{"compound": "Nb3TaAl4O16", "space_group": "No. 3", "method": "r²SCAN, quasi-harmonic to first order", "direction-averaged linear expansion coefficient αL(300 K) computed with the r2SCAN functional [ppm/K]": 5.7, "mean linear CTE (300–1000 K, r2SCAN) [ppm/K]": 7.2, "r2SCAN Grüneisen parameter γ at 300 K": 1.46, "thermal pressure coefficient αK_T at 300 K calculated with r²SCAN [MPa/K]": 4.23}